Computed values

Q: What does HSE06 on r2SCAN geometries give for a Zn atom (bonded to 4 O at 1.90 to 1.97 Å) in amorphous InGaZnO4 (cooled at 3 K/ps) (defect-free, quenched sample 2) (remark: such values missed their lab check; a learned potential made the glass)?
A: The ⁶⁷Zn quadrupole coupling C_Q (eQV_zz/h) is -14.4 MHz.

Q: What does transition-state theory on r2SCAN+rVV10 give for the reaction Si-H* + BCl3 → Si-Cl* + BHCl2 on 2×1-reconstructed Si(100) with both atoms of each dimer terminated by one H apiece (1.18 nm² cell, gas at 10 Pa) (remark: this method missed its lab check on sticking probabilities)?
A: The kB T² d ln k/dT for the reaction from the adsorbed state at 250 °C is 0.63 eV, the log10 of the frequency factor for reaction of the adsorbed molecule in s⁻¹ at 250 °C is 11.6, the log10 of the rate constant from the adsorbed state in s⁻¹ at 250 °C is 5.5, the base-10 logarithm of the reverse rate coefficient in s⁻¹ at 250 °C is 5.7 and the base-10 logarithm of the reactive sticking coefficient, 250 °C is -8.4.

Q: What does RPBE//r2SCAN+rVV10 give for the reaction In* + Hacac(g) → In(acac)* + H* (on O) at a top In atom (originally bonded to 5 O) on bare bixbyite-type In2O3(111) (1.78 nm² cell) (remark: not checked against measurements; a state may be metastable)?
A: The ligand uptake energy (negative = exothermic) is -0.54 eV.

Q: What does r2SCAN+rVV10 give for a proton bound to O at the 180° domain wall on (11-20) in R3c LiNbO3 (the Y wall, charge +1, defect at (0.625, 0.875, 0.25) of the non-polar parent's rhombohedral cell, one defect per 82 Å² of wall) (remark: not checked against measurements)?
A: The activation energy for motion of an equal area of pristine domain wall is 0.212 eV.

Task: estimate the GGA-PBEsol result for the band of the O-H stretch of OH bonded to Mo (one mode per cell) at the reacting site after the step O-MoF5* + H2O → O-MoF4(OH)* + HF (earlier: MoF6 binds at O-H and loses F as HF) on (0001)-oriented α-Al2O3 with a hydroxylated surface (15.3 bridging OH sites/nm²) (1.4 nm² cell) (remark: not checked against measurements; the product may have lower forms).
Answer: infrared intensity I⊥ (per cell, field perpendicular to the surface plane) 38 km/mol

Q: What does r2SCAN-D4//ωB97X-D3(BJ) give for the gas-phase dissociative electron attachment e⁻ + PMe2(NHMe) → PMe(NHMe)⁻ + CH3 (remark: not checked against measurements)?
A: The 0 K thermochemical threshold energy is 2.37 eV.

Task: estimate the r2SCAN+rVV10 result for As on Ge's site in cristobalite-like GeSe2 [I-42d].
Answer: distance between As and its nearest neighbor Se in the 0 charge state 2.42 Å, Δr(As) from the lattice site, q = 0 0.20 Å, distance between As and its nearest neighbor Se in the -1 charge state 2.45 Å and Δr(As) from the lattice site, q = -1 0.46 Å

Task: estimate the HSE result for an O atom (bonded to 1 Si at 1.67 Å and 2 Al at 1.79 to 2.00 Å; 3.0 Å into the amorphous Al2SiO5 from the interface at the N face (000-1) of GaN) in a stack of Al2SiO5-on-GaN heterostructure with (0001) substrate orientation (remark: one small model of the interface).
Answer: ground-state IAO charge of O -0.88 e

Task: estimate the r2SCAN on r2SCAN+rVV10 geometries result for a surface Ni atom (bonded to 6 Al and 4 Ni, and to Cl of the adsorbate; 0.1 Å below the adsorbate-free surface's top heavy atom) beside reacted SiMe2Cl2 (split into C2H6ClSi (on Al and Ni) and Cl (on Al and Ni)) on clean NiAl(110) (coverage 1.08 per nm²) (remark: other products may be lower).
Answer: ground-state Bader charge of Ni -1.34 e and atoms-in-molecules (AIM) charge on Ni with the core vacancy present and its charge counted -0.59 e

Q: What does ωB97M-V//ωB97X-D3(BJ) give for the HfF3⁺ + F + 2e⁻ channel in electron ionization of gaseous HfF4 (remark: not checked against measurements)?
A: The 0 K thermochemical threshold energy is 14.93 eV.

Q: What does r2SCAN+rVV10//rev-vdW-DF2 give for the reaction RuO(tmm)* → Ru(tmm)* + O* on Ru(10-15) (tmm: trimethylenemethane) (remark: this method puts whole depositions too far uphill)?
A: The reaction energy for separately adsorbed reactants and products is -0.01 eV.

Q: What does LAK on r2SCAN geometries give for an O atom (bonded to 3 In and 1 Ga at 1.98 to 2.29 Å) in amorphous In-Ga oxide (In:Ga = 3:1) (defect-free, quenched sample 3) (remark: such values missed their lab check; a learned potential made the glass)?
A: The C_Q (e²qQ/h) of ¹⁷O is -1.97 MHz.